Cs2IBr (Fm-3m) by GGA-PBEsol => volume 42.4 Å³ per atom
ZrVSi2 (Pmmm) by optB88-vdW => volume 15.9 Å³ per atom